[LDA] orthorhombic intermetallic RhCu3 (No. 65), +1.5% biaxial strain in the (001) plane, other dimensions held: D(E) averaged from about 0.2 eV below to about 0.2 eV above EF = 0.744 states/eV per atom, ⟨vF⟩ = 3.798 10⁵ m/s
[SevenNet-l3i5 (machine-learned potential)] trigonal Zr3Mo2WN6 (zirconium molybdenum tungsten nitride) (No. 156): compression modulus = 278 GPa
[LDA] diamond-cubic germanium: lattice parameter along the a axis = 5.625 angstrom, crystallographic density Dx = 5.422 g/cm³, mean nearest-neighbour distance = 2.436 angstrom; vs observed: a = 5.658 Å (diamond, 298 K), density 5.3 g/cm³ (diamond, 300 K)
[GGA-PBEsol] In4P3As (Cm), +1.5% biaxial strain in the (001) plane, other dimensions held: strain energy per atom = 5.096 meV atom⁻¹, half-trace of the in-plane stress tensor (compression negative) = 2.042 GPa